First-principles data

When a sheet of NiBi2F8 is calculated with LDA+U, the ionization energy is 8.50 eV.
When the (1 0 1) facet of TaPd$_{5}$Al$_{4}$ (No. 123) (8.7 Å film) is calculated with HSE06 (remark: doubtful: it includes the strain energy of another functional's geometry), the surface energy σ is 1.90 J m-2.
When ZrVN$_{2}$ (No. 123) is calculated with r2SCAN, the volume is 10.9 Å^3/atom.
When the (110) surface of HfPdCu (I4mm) (11.9 Å film) is calculated with BEEF-vdW, the E$_{vac}$ − E$_{F}$ is 4.47 eV.
When neutral Te$_{In}$ in a sheet of InSb$_{2}$Te$_{4}$ (28-atom cell) is calculated with WC, the E$_{vac}$ − E$_{F}$ is 4.53 eV.
When Sc$_{7}$Co$_{2}$S$_{2}$ (No. 44) is calculated with PET-OMat-S (machine-learned potential), the incompressibility is 82 GPa.
We ran HSE06 on In$_{Cd}$ in Cu$_{2}$CdO$_{4}$ (No. 88) (1 in 4) and found that its calculated largest gap near E$_{F}$ is 1.465 eV and its calculated ε(lowest unoccupied) − ε(highest occupied) is 0.000 eV.
We ran PBEsol on a free-standing 2D crystal of NiNb$_{2}$S$_{4}$Se$_{2}$ and found that its DOS within ~0.4 eV of E$_{F}$ is 0.203 states/eV per atom.